Simulation summary

amorphous indium gallium zinc oxide with an atomic ratio of In:Ga:Zn = 1:1:4, O atom (bonded to 2 In and 2 Zn; 2.88 Å from the defect) at interstitial H (charge +1; as a hydroxyl; nearest metals Zn at 2.3 Å, Zn at 2.4 Å, Zn at 2.4 Å, In at 2.5 Å and Zn at 2.6 Å) by r²SCAN (remark: such values missed their lab check; a learned potential made the glass; includes a lasting rearrangement of the glass) -> NQCC C_Q for ¹⁷O 2.87 MHz, electric field gradient asymmetry parameter 0.40